Calculated properties

DFT-r2SCAN predicts that Ir3SiO8 (Immm) has a formation energy per atom of -1.35 eV per atom.

PBEsol+SOC gives NiCu₃Al intermetallic (I4mm) a density of electronic states g(E) within roughly 0.2 eV on either side of the Fermi level of 0.438 states/eV per atom.

M05 gives ordered BeAl₀.₅Ga₀.₅SiAs₃ (P1) a calculated smallest direct gap of 2.617 eV.

DFT-PBEsol gives SrFe₂Se₆ (strontium iron selenide) (P3̄1m) (pressure: 1.5 GPa) (remark: doubtful: the cells may differ in a second way, such as a distortion that only some of them made, so their differences needn't come from the stated change) a ΔV/V0 of -6.574 %.

PET-MAD-S 1.6 (machine-learned potential) predicts that InAl2P2As (P3m1) (remark: without LO-TO splitting) has a maximum zone-center phonon frequency (no LO-TO splitting) of 451 cm-1.

DFT-r2SCAN predicts that Sr₃MnN₃ (strontium manganese nitride) (P6₃/m) (ε_biax = -1% in the (0001) plane) has a volume of 18.9 A^3/atom.

DFT-PBEsol gives Al₃Se₂ (aluminum selenide) (R3̄m) a B0 of 63 GPa.

DFT (LDA) gives IrCo3 (Imm2) an orbital moment of the most magnetic element of 0.064 μ_B.

rev-vdW-DF2 gives Pb₂SnS₃ (lead tin sulfide) (Amm2) a calculated E_gap of 0.77 eV.

DFT-PBEsol gives Nb₇Pt intermetallic (I4/mmm) (cell parameters taken from V₇Pt) a density of electronic states g(E) within roughly 0.2 eV on either side of the Fermi level of 0.647 states/eV per atom.

DFT-HSE06 predicts that Bi1 In2 N1 (P3m1) (cell parameters taken from In₂NSb) has a calculated E_gap of 0.00 eV.

DFT-HSE06 gives Nb3Ru5Ni4 (Pmmm) a calculated E_gap of 0.00 eV.